r²SCAN predicts that the (110) surface of chalcopyrite AgGaS2 (I-42d) (12.0 Å film) has an IP of 6.22 eV. r²SCAN+SOC gives a neutral missing copper atom (v_{Cu}) in rhombohedral Al₄CuPt₃ (R3, No. 146) (32-atom cell, from the pure elements) (remark: doubtful: it includes the strain energy of another functional's geometry) a formation enthalpy of 0.14 eV. PBEsol+D3(BJ) gives a neutral Cl vacancy in alpha-MgCl2 (R-3m) (36-atom cell) (remark: doubtful: a missing or small moment may come from starting with too little spin, or none) a total spin moment per cell of 0.000 μ_B and a highest spin magnetic moment among all atomic sites of 0.000 μ_B. PBE gives a neutral Ge-on-Be antisite (5-fold site) in CaBe2Ge2 (P4/nmm) (30-atom cell, from the pure elements) a formation enthalpy of 1.26 eV. PBEsol gives a neutral missing silicon atom (v_{Si}) (site 6 of 8) in monoclinic IrTi₃Hf₄Si₈ (Pm, No. 6) (32-atom cell) a density of states N(E) averaged over approximately E_F ± 0.4 eV of 0.445 states/eV per atom. PBE predicts that InGa2AlAs4 (R3m) has a volume of 25.1 Å³/atom. LDA predicts that the (010) surface plane of monoclinic ZnCdSb₃I (Cc, No. 9) (10.0 Å film) has a mean nearest-neighbour distance of 2.700 angstrom, a separation of the film's two opposite outermost atomic planes of 9.356 angstrom and a shortest interatomic distance d_min of 2.563 angstrom. PBEsol+D3(BJ) gives Cd3F2Br3Cl (Fmm2) (remark: doubtful: it relaxed to a cell whose proportions differ from the given one's by over 8%) a ΔE_f of -1.31 eV atom⁻¹. PBEsol predicts that Y2ScAlO6 (R3) has an a-axis length of 5.411 angstrom, a c of 13.51 angstrom, a crystallographic density D_x of 5.028 g/cm3, a mean nearest-neighbour distance of 1.994 angstrom and a mean Y–neighbor distance (6 nearest neighbors) of 2.312 angstrom. PBEsol predicts that the (100) surface plane of tetragonal TiNbO₄ (I-4m2, No. 119) (7.8 Å film) has a surface energy γ of 0.66 J m-2. PBE gives orthorhombic AlIn₂Sc₂N₅ (Imm2, No. 44) a conduction-band effective mass of 0.18 m0. SevenNet-0 (machine-learned potential) predicts that a neutral Hf vacancy in Hf2CSn MAX phase (P63/mmc) (32-atom cell, from the pure elements) has a formation enthalpy of 3.73 eV.